* WSSe (R3m), 2D form, 3-layer slab: PBE+D3(BJ) (remark: doubtful) electron effective mass m* 0.68 m_e
* CoNi2Si6 (P-3m1): DFT (PBE) (remark: doubtful: it includes the strain energy of another functional's geometry) E_form -0.36 eV per atom
* WO3 (Pm-3m), neutral W vacancy, 32-atom cell: DFT (PBE) net spin magnetic moment per cell 6 Bohr magnetons, highest spin magnetic moment among all atomic sites 0.734 Bohr magnetons
* In6AsSb5 (Cm): DFT (r2SCAN) average bond length from In to its 4 closest atoms 2.809 Å